First-principles data

According to PET-MAD-S 1.6 (machine-learned potential), Mo2CSi in Imm2 has a lowest zone-center optical phonon frequency (negative if imaginary) of 155.1 cm-1.
According to r2SCAN, L12 PtNi3 ((110) biaxial strain, ε = +2%) has a lowest zone-center optical phonon frequency (negative if imaginary) of 142.4 cm-1.
At the PBEsol level, the rubidium sodium calcium fluoride Rb2NaCaF6 in Fm-3m, cubic (under an applied pressure of 3 GPa) shows a lowest zone-center optical phonon frequency (negative if imaginary) of -57.91 cm-1.
According to r2SCAN, the titanium copper boride TiCuB in Cmcm, orthorhombic ((001) biaxial strain, ε = -1.5%) has a lowest zone-center optical phonon frequency (negative if imaginary) of 190.1 cm-1.
According to PBEsol, SrH2CaO2BrCl in Cm (on the lattice of SrH2PbO2BrCl) has a lowest zone-center optical phonon frequency (negative if imaginary) of 48.57 cm-1, an ε_∞ (isotropic average) of 3.088 and a directionally averaged long-wavelength refractive index of 1.757.
At the PBEsol level, lithium indium telluride in P-3m1, trigonal (uniaxial strain ε = +0.75% along [11-20]) shows a lowest zone-center optical phonon frequency (negative if imaginary) of 85.96 cm-1.
At the N12 level, Cd2Hg3STe4 in Cm, monoclinic (uniaxial strain ε = -0.8% along [010]) shows a lowest zone-center optical phonon frequency (negative if imaginary) of 17.66 cm-1.
At the MACE-MPA-0 (machine-learned potential) level, the scandium indium oxide Sc2In2O in R-3m, rhombohedral shows a lowest zone-center optical phonon frequency (negative if imaginary) of 40.82 cm-1.
According to PBEsol, Fe7Al2 in P-3m1 (at 9 GPa) has a lowest zone-center optical phonon frequency (negative if imaginary) of 149.3 cm-1.
At the HISS level, C11b Cr2Al in I4/mmm, tetragonal shows a lowest zone-center optical phonon frequency (negative if imaginary) of 282.8 cm-1.
According to SevenNet-0 (machine-learned potential), intermetallic PtAg in P-6m2, hexagonal has a lowest zone-center optical phonon frequency (negative if imaginary) of 53.32 cm-1.
According to HSE06+D3(BJ), silicon phosphide in C2/m, monoclinic (uniaxial strain ε = +3% along [010]) has a lowest zone-center optical phonon frequency (negative if imaginary) of 101.5 cm-1.
According to PBEsol, In2AlAs2Bi in Cm (on the lattice of In2AlAs2Sb) has a lowest zone-center optical phonon frequency (negative if imaginary) of 25.96 cm-1.
According to r2SCAN, Al3PAsSb in C222, orthorhombic (uniaxial strain ε = -2% along [010]) has a lowest zone-center optical phonon frequency (negative if imaginary) of 80.85 cm-1, a direction-averaged lattice contribution to the thermal conductivity at 300 K of 30.68 W/(m·K) and an average lattice thermal conductivity of the isotopically pure crystal at 300 K of 31.19 W/(m·K).
At the PET-OMat-S (machine-learned potential) level, In2Al2N3Sb in Pm, monoclinic ((100) biaxial strain, ε = -1.5%) shows a lowest zone-center optical phonon frequency (negative if imaginary) of 65.12 cm-1.
At the r2SCAN level, In4PSb3 in Amm2, orthorhombic shows a lowest zone-center optical phonon frequency (negative if imaginary) of 32.09 cm-1, a direction-averaged lattice contribution to the thermal conductivity at 300 K of 10.04 W/(m·K) and an average lattice thermal conductivity of the isotopically pure crystal at 300 K of 10.08 W/(m·K).